Calculated properties

Crystal & Case & Functional & Remark & Shortest edge of the pseudocubic cell [Å] & Middle edge of the pseudocubic cell [Å] & Longest edge of the pseudocubic cell [Å] \\
\hline
polar o-Hf₀.₅Zr₀.₅O₂ co-doped on the cation sublattice with La (6.25%) and Ta (6.25%) & epitaxial constraint: polar phase (001), biaxial strain -2%, orientation of lowest energy for this phase, 1 SQS, Hf₁₄Zr₁₄La₂Ta₂O₆₄ & PBEsol & not checked against measurements & 4.970 & 5.158 & 5.285 \\
ZrO₂, orthorhombic Pbca, antipolar, V_O site fraction 1.56%, uncompensated & coherent with the polar phase's (111) plane at 0% biaxial strain, in its own energetically preferred orientation, Zr₃₂O₆₃ simulation cell & r2SCAN & not checked against measurements & 5.056 & 5.090 & 5.275 \\
antipolar orthorhombic (Pbca) HfO2 with Gd on 6.25% of the cation sites and compensating vacancies on 1.56% of the O sites & clamped to the polar phase's (001) plane at -3% biaxial strain, in its own lowest orientation, one quasi-random Hf30Gd2O63 cell & r2SCAN+rVV10 & not checked against measurements & 4.885 & 5.093 & 5.293 \\
orthorhombic antipolar Hf₀.₅Zr₀.₅O₂ (space group No. 61, Pbca) containing strontium on 6.25% of its cation sites and charge-balancing oxygen vacancies on 3.12% of its O sites & epitaxial constraint: polar phase (001), biaxial strain -2%, orientation of lowest energy for this phase, 1 SQS, Hf₁₅Zr₁₅Sr₂O₆₂ & r2SCAN & not checked against measurements & 4.957 & 5.184 & 5.291 \\
t-phase ZrO₂ (P42/nmc) doped with 3.12% V (cation-site basis) and 1.56% N (anion-site basis) & 0 GPa, Zr₃₁VO₆₃N quasirandom supercell, single configuration & r2SCAN+rVV10 & not checked against measurements & 5.079 & 5.079 & 5.200 \\
neodymium-doped tetragonal ZrO₂ (space group P42/nmc) with Nd on 6.25% of its cation sites and compensating vacancies on 1.56% of its O sites & epitaxial constraint: polar phase (111), biaxial strain +2%, orientation of lowest energy for this phase, 1 SQS, Zr₃₀Nd₂O₆₃ & r2SCAN & not checked against measurements; the tetragonal cell is distorted, and is tetragonal only on average & 5.155 & 5.157 & 5.293 \\